With ωB97M-V with measured sublimation enthalpies, we obtain for the reaction Mo(N(CH3)2)4(g) + 4 H2O2(g) → Mo(s) + 8 CO(g) + 16 H2(g) + 2 N2(g) (remark: this method missed its lab check) a reaction enthalpy at 298 K of -4.13 eV.
Calculations on the reaction 1/3 Ru3(CO)12(g) + 2 O2(g) → Ru(s) + 4 CO2(g) with ωB97M-V with measured sublimation enthalpies (remark: this method missed its lab check) yield a reaction enthalpy at 298 K of -10.16 eV.